Computed values

With LDA on r2SCAN+rVV10 geometries, we obtain for an isolated slab with 6 metal-atom layers built from bulk P21/c ZrO2 in the (111) orientation (Zr-site Gd doping at mid-thickness, 2 Gd and 1 vacant O site per 49 Å² of film, uncapped) (remark: not checked against measurements) a solution energy relative to bixbyite Gd2O3 and monoclinic ZrO2 of 0.622 eV per Gd and a doping-induced change in vacuum-level offset (absolute value) of 0.23 eV.
With LDA on r2SCAN+rVV10 geometries, we obtain for an unsupported 6-cation-layer Hf0.5Zr0.5O2 (101) slab cleaved from the tetragonal P42/nmc phase (indexed on a 3.6 × 3.6 × 5.2 Å cell, Hf and Zr in alternate planes, with 2 H2O taken up on each face, doped with 2 Gd for Hf and 1 O vacancy per 45 Å² cell, dopants in the second cation layer at the face with the higher vacuum level before doping) (remark: not checked against measurements; includes a lasting rearrangement of the host; includes a move of the O vacancy to the surface) a solution energy relative to bixbyite Gd2O3 and monoclinic HfO2 of -0.468 eV per Gd.